Calculated properties

Within WC, FeMn2Te3 [R32] is found to have a magnetic moment of 1.59 μ_B/atom.